the gas-phase reaction TeMeEt → TeMe + Et / ωB97M-V//PBE0-D3(BJ) in PySCF (remark: spin-orbit coupling is treated only roughly) / bond dissociation enthalpy at 298 K: 206.2 kJ/mol
hexagonal silicon carbide in P63mc, recoil event initiated on the carbon sublattice, single 42.8 eV recoil event, 4H structure, one of the nonequivalent lattice sites, 4-fold coordinated by Si, 192-atom simulation cell, T = 0 K, initial velocity ~3° from directly toward a bonded atom, at 3° to a nearest-neighbor direction and 68° to the c-axis, aimed 0.1 Å wide of the Si atom 1.9 Å ahead / HSE06 on r²SCAN geometries (remark: not checked against measurements) / potential energy over the perfect crystal's (at the trajectory's highest frame): 34.84 eV